{"compound": "CuS7SnY3", "space_group": "P63", "method": "r2SCAN", "electron effective mass [mₑ]": 0.78}
{"compound": "Ga8In3Zn3", "space_group": "Immm", "method": "r2SCAN", "ρλ figure of merit along the worst transport axis [×10⁻¹⁶ Ω m²]": 12.5}
{"compound": "BaIr2GaB", "space_group": "I4mm", "method": "r2SCAN", "lightness (L*)": 69, "redness (a*)": 3, "b* coordinate in CIELAB colour space": 2, "C*": 3}
{"compound": "CsYSe2", "space_group": "P63/mmc", "method": "r2SCAN+rVV10", "density-of-states mass of conduction electrons [mₑ]": 1.2, "effective density of states for electrons at T = 300 K [cm^-3]": 3.3e+19, "energy separation to the next conduction band [eV]": 0.26, "effective mass of holes [mₑ]": 0.96, "valence-band density-of-states effective mass [mₑ]": 3.2, "effective density of states for holes at T = 300 K [cm^-3]": 1.5e+20}